| compound | space group | case | theory | remark | result | expt. |
|---|---|---|---|---|---|---|
| Sr2CuO2I2 | I4/mmm | 2D sheet, 2L | PBE+D3 | - | cleavage energy 0.31 J m-2 | - |
| Ga2AlN3(010) slab | Imm2 | 9.5 Å thick film | PBE+D3(BJ) | doubtful: it includes the strain energy of another functional's geometry | specific surface energy 2.30 J m-2 | - |
| HgBa2CuO4 | P4/mmm | neutral Cu-on-Hg antisite, 32-atom cell | DFT-PBEsol | - | mean radial displacement of the defect's first coordination shell (positive outward) -0.202 Å; maximum atomic displacement in the host lattice 0.202 Å | - |
| InGaAl2O6 | Cm | Hg substituting for Al (6-fold site), 1 in 6 | r2SCAN+D4 | - | cell spin magnetic moment 1 Bohr magnetons; largest atomic spin magnetic moment 0.193 Bohr magnetons | - |
| BAs | - | 2D sheet | PBEsol+D3(BJ) | - | electron affinity (EA) 4.22 eV | - |
| θ-Al2O3 | C2/m | - | HSE06@PBE | - | calculated largest energy gap near the Fermi level 6.241 eV; calculated E_gap (HOMO-LUMO) 6.241 eV | band gap = 7.4 eV (θ) |
| CsRbLiInCl6 | F-43m | - | r2SCAN+D3(BJ) | - | formation energy from the elements -2.01 eV per atom | - |
| KO3Br(11-20) slab | R3m | 12.1 Å thick film | SCAN | - | IP 6.89 eV | - |
| TaIn | Pm-3m | - | DFT-PBE | - | volume 19.7 A^3/atom | - |
| TiPtSTe3 | Pm | Bi substituting for Te (site 2 of 3), 1 in 12 | DFT (LDA) | doubtful: it includes the strain energy of another functional's geometry | energy of substitution 0.31 eV | - |
| TiNi2AuZn2 | P4mm | - | PET-OMat-S (machine-learned potential) | - | elastic stiffness constant C11 138.4 GPa; elastic stiffness constant C12 140.2 GPa; elastic stiffness constant C13 127.5 GPa; elastic stiffness constant C33 155.3 GPa; elastic stiffness constant C44 71.66 GPa | - |
| TaNb5N6(10-10) slab | P-62m | 8.9 Å thick film | DFT-r2SCAN | - | density of electronic states g(E) within roughly 0.2 eV on either side of the Fermi level 0.536 states/eV per atom | - |
| ordered In0.5Ga0.5Se | R3m | - | PET-OMat-S+D3(BJ) (machine-learned potential) | - | elastic stiffness constant C44 10.63 GPa; Poisson's ratio (Voigt–Reuss–Hill average) 0.259 | - |
| Re3Ni(0001) slab | P6_3/mmc | 8.7 Å thick film | optB88-vdW | - | calculated band-gap energy 0.00 eV | - |
| Ga3AsSb2 | Imm2 | substitutional Si impurity at the Ga site (next to 2 As and 2 Sb), 1/15 substitution | DFT-PBEsol | - | energy of substitution 1.23 eV | - |
| Si4N4SeO | Cm | neutral N self-interstitial, 30 atoms per supercell | PBE+D3(BJ) | - | calculated largest energy gap near the Fermi level 1.621 eV; calculated E_gap (HOMO-LUMO) 1.311 eV | - |